Simulation summary

1. cubic GaSb(100)/tetragonal Cu₂CdSiTe₄(001) stack: r2SCAN+rVV10 ideal work of separation (W_sep) 1.05 J/m2, shortest nearest-neighbour distance across the interface 2.51 Å, interface dipole potential step ΔV 0.626 eV
2. rhombohedral GeSb₂Te₄(0001)/monoclinic BiVO₄(010): r2SCAN+rVV10 with HSE06 band edges valence band discontinuity ΔEv (positive if higher in GeSb₂Te₄) 2.78 eV, conduction band discontinuity ΔEc (positive if higher in GeSb₂Te₄) -0.133 eV
3. cubic GaP(100)/monoclinic La₂Si₂O₇(011), fit 2: r2SCAN+rVV10 with HSE06 band edges valence band discontinuity ΔEv (positive if higher in GaP) 3.49 eV, conduction band discontinuity ΔEc (positive if higher in GaP) -1.25 eV
4. orthorhombic BaTiO₃(010)/cubic RuSi(110): r2SCAN+rVV10 with HSE06 band edges valence band discontinuity ΔEv (positive if higher in BaTiO₃) -3.14 eV, conduction band discontinuity ΔEc (positive if higher in BaTiO₃) -0.320 eV
5. Si₀.₂₅Ge₀.₇₅/Si₀.₇₈₁₂₅Ge₀.₂₁₈₇₅ interface on a (001) Si substrate: HSE06+SOC conduction band discontinuity ΔEc (positive if higher in Si₀.₇₈₁₂₅Ge₀.₂₁₈₇₅) -0.208 eV, valence band discontinuity ΔEv (positive if higher in Si₀.₂₅Ge₀.₇₅) 0.556 eV, calculated energy gap of Si₀.₂₅Ge₀.₇₅ 0.608 eV, calculated energy gap of Si₀.₇₈₁₂₅Ge₀.₂₁₈₇₅ 0.956 eV
6. P21/c As2Se3(010) on F-43m InAs(110): r2SCAN+rVV10 ideal work of separation (W_sep) 0.381 J/m2, shortest nearest-neighbour distance across the interface 3.01 Å, interface dipole potential step ΔV -0.218 eV
7. cubic Ag(110)/cubic ZrO₂(110) stack: r2SCAN+rVV10 shortest nearest-neighbour distance across the interface 2.37 Å, interface dipole potential step ΔV 0.942 eV
8. V(110)/SrO(001) (rock salt type) interface: r2SCAN+rVV10 (remark: this method failed a lab check: a work of adhesion's change between two substrates) separation work 1.16 J/m2, min(W_sep, 2γ_metal) 1.16 J/m2, Young–Dupré contact angle 127 deg